Calculated properties

crystal; system; theory; remark; quadrupole coupling constant C_Q of ¹¹⁵In [MHz]
amorphous InGaZnO₄ generated with a cooling rate of 270 K/ps; "In atom (bonded to 4 O; 3.14 Å from the defect) at an O vacancy holding one H (charge +1; as H on metal; the missing O was bonded to 2 In and 2 Ga; nearest metals Ga at 1.8 Å, In at 2.1 Å, Ga at 2.3 Å, In at 2.5 Å and In at 3.6 Å)"; HSE06 on r²SCAN geometries; "such values missed their lab check, which had only other elements; a learned potential made the glass"; 179